[PBEsol ΔSCF on r2SCAN+rVV10 geometries] bare, unpassivated (-111) surface of the monoclinic polymorph of HfO2, surface Hf atom (bonded to 6 O, and to Cl of the adsorbate; 1.3 Å below the adsorbate-free surface's top heavy atom; one of 3 alike) beside reacted SOCl2 (split into ClOS (on Hf and O) and Cl (on Hf)), areal coverage of 0.76 per square nanometer (remark: its lab check passed, but had no case like this; its calibration, in a metal, may not carry over; other products may be lower; less sure for a transition metal in a compound): binding energy Eb of the hafnium 4f7/2 level with respect to the vacuum level of the surface without adsorbates (calibrated to one measured line) = 21.35 eV